We ran r²SCAN on Ba2Ag3GaGe4 (P-4m2) and found that its reflectance (450 nm) is 48 %, its reflectance (550 nm) is 49 %, its reflectance (633 nm) is 46 % and its reflectance (650 nm) is 47 %.
When Zr4AlN2 (Cmcm) is calculated with r²SCAN, the unscreened plasma energy of free electrons is 3.27 eV, the least unscreened plasma energy over polarisations is 2.18 eV, the lowest plasmon is 15.66 eV, the sunlight absorbed by an opaque piece is 46 %, the daylight through a 10 nm film is 27 % and the width of hyperbolic range is 0.00 eV.
When chalcopyrite AgAlS2 is calculated with r2SCAN shifted to the HSE06 gap, the refractive index at 589 nm (across c) is 2.38 and the refractive index at 589 nm (along c) is 2.31. As measured, it has a refractive index of 2.3 (chalcopyrite).
We ran HSE on KCuO (I4/mmm) and found that its computed least direct gap is 2.92 eV and its computed band gap with spin-orbit coupling is 2.89 eV.
We ran r²SCAN on Hf3Re2Zn (P4/mmm) and found that its unscreened plasma energy of free electrons is 4.50 eV, its least unscreened plasma energy over polarisations is 4.22 eV, its lowest plasmon is 15.60 eV, its sunlight absorbed by an opaque piece is 50 %, its daylight through a 10 nm film is 29 % and its width of hyperbolic range is 0.00 eV.
We ran r²SCAN on Mg14CoZn (Amm2) and found that its net moment is 0.09 μB per atom.
When Na2ZnAsH (P21/m) is calculated with r²SCAN, the hole mass (along b) is 0.15 m_e, the hole mass (at 2° from c) is 3.4 m_e and the hole mass (at 2° from the normal to the bc plane) is 20 m_e.
We ran r²SCAN on Na2PbO3 (C2/m) and found that its electrons per atom (filled shells, Pb 6s) is 1.0, its band centre from the valence band top (filled shells, Pb 6s) is -6.23 eV, its electrons per atom (filled shells, Pb 6p) is 0.9, its band centre from the valence band top (filled shells, Pb 6p) is -2.61 eV, its electrons per atom (filled shells, O 2p) is 5.0 and its band centre from the valence band top (filled shells, O 2p) is -1.17 eV.
When Al2Si2O7 (C2/c) is calculated with r²SCAN, the bulk modulus is 146 GPa.
We ran r2SCAN+U on La2MnO5 (P21/c) and found that its energy of formation is -3.15 eV per atom.
We ran r2SCAN+rVV10 on C10H32CuN2O14P4 (P-1) and found that its mean Bader charge (N) is -1.15 e, its mean Bader charge (H) is 0.26 e, its mean Bader charge (Cu) is 1.33 e, its mean Bader charge (C) is -0.16 e, its mean Bader charge (P) is 3.64 e and its mean Bader charge (O) is -1.46 e.
We ran r2SCAN+rVV10 on KLa5Te8 (I-4) and found that its band centre from the valence band top (filled shells, Te 5s) is -10.22 eV, its electrons per atom (filled shells, Te 5p) is 4.6 and its band centre from the valence band top (filled shells, Te 5p) is -1.87 eV.
We ran r²SCAN on Mg5Pd6Au (Immm) and found that its states at Fermi level with spin-orbit coupling is 0.20 per eV per atom.
We ran r2SCAN+rVV10 on Ca2SnS4 (Cmmm) and found that its bulk over shear modulus is 1.55, its longitudinal sound speed is 5.34 km/s, its transverse sound speed is 3.14 km/s, its mean sound speed is 3.49 km/s, its Debye temperature is 355 K and its minimum lattice thermal conductivity is 0.76 W/(m K).
We ran r²SCAN on La6RuAu2O (P21/c) and found that its plasma frequency is 1.63 eV, its rms Fermi velocity is 1.97 ×10⁵ m/s, its resistivity times mean free path is 39.5 ×10⁻¹⁶ Ω m², its lowest plasma frequency is 1.38 eV, its highest plasma frequency is 1.81 eV and its resistivity times mean free path along best axis is 33.5 ×10⁻¹⁶ Ω m².
When Cs3Y2(NH2)9 (R-3c) is calculated with r²SCAN, the electrons per atom (filled shells, H 1s) is 0.4 and the band centre from the valence band top (filled shells, H 1s) is -5.81 eV.
When FeGaF5 (C2/m) is calculated with r2SCAN+U, the electrons per atom (filled shells, F 2p) is 5.6 and the band centre from the valence band top (filled shells, F 2p) is -4.79 eV.
When Y6NiAs2 (P-62m) is calculated with r²SCAN, the states at the Fermi level is 0.52 per eV per atom.
When LaPd2Zn2 (I4/mmm) is calculated with r²SCAN, the shear modulus is 13.6 GPa, the Young's modulus is 39.1 GPa, the Poisson ratio is 0.43, the density is 8.24 g/cm³, the hydrostatic bulk modulus is 95.5 GPa and the universal anisotropy index is 2.2.
When Ba2SmMoO6 (P-1) is calculated with r2SCAN+U, the mean spins with what they induce (Mo) is 1 μB.
We ran r²SCAN on MgNi2Al (Fm-3m) and found that its interband ε2 (0.5 eV) is 6.1, its interband ε2 (0.75 eV) is 4.9, its interband ε2 (1 eV) is 8.0, its interband ε2 (1.25 eV) is 9.3, its interband ε2 (1.5 eV) is 9.4 and its interband ε2 (2 eV) is 9.4.
We ran r2SCAN+SOC on CsY(SeO3)2 (Pa-3) and found that its valence spin splitting is 0.00 meV, its valence spin splitting coefficient α is 0.00 eV Å, its conduction split off energy is 0.091 eV, its conduction spin splitting is 0.00 meV and its conduction spin splitting coefficient α is 0.00 eV Å.
When ZrRhPdAu (Pmmm) is calculated with r²SCAN, the states at the Fermi level per eV per atom of its element (Zr 4d) is 0.24, the states at the Fermi level per eV per atom of its element (Rh 4d) is 0.045, the states at the Fermi level per eV per atom of its element (Pd 4d) is 0.056 and the states at the Fermi level per eV per atom of its element (Au 5d) is 0.025.
When La4NiO8 (Cmmm) is calculated with HSE, the computed band gap is 2.18 eV.
When LaCu6In6 (Immm) is calculated with r²SCAN, the width of hyperbolic range is 0.00 eV and the mean interband ε2 from 800 to 2500 nm is 39.
We ran r²SCAN on Y3Mg4Pt4 (Immm) and found that its mean Bader charge (Y) is 1.74 e, its mean Bader charge (Mg) is 1.49 e and its mean Bader charge (Pt) is -2.79 e.
We ran r²SCAN on Zr6In2Al (P-62m) and found that its reflectance (450 nm) is 45 %, its reflectance (550 nm) is 41 %, its reflectance (633 nm) is 55 % and its reflectance (650 nm) is 55 %.
When C18H6Ag2N14 (P21/c) is calculated with r2SCAN+rVV10 shifted to the HSE06 gap, the computed onset above band gap is 0.00 eV, the onset of direct absorption at 10 per μm is 1.97 eV, the direct absorption at 589 nm is 4.6 per μm and the efficiency of an ideal solar cell 0.5 μm thick by direct absorption is 22.7 %.
When Tl3BSeS2 (P21/m) is calculated with r2SCAN+rVV10, the energy of formation is -0.47 eV per atom.
When Ba3Pd3Au (C2/m) is calculated with r²SCAN, the resistivity times mean free path along worst axis is 85.0 ×10⁻¹⁶ Ω m².
We ran r²SCAN on Sc2MgPd4Ga (R-3m) and found that its mean Bader charge (Sc) is 1.64 e, its mean Bader charge (Mg) is 1.57 e, its mean Bader charge (Pd) is -1.26 e and its mean Bader charge (Ga) is 0.19 e.
We ran r²SCAN on MgCoIn2 (Cmcm) and found that its site moments (Mg) is -0.04 μB and its site moments (Co) is 1.29 μB.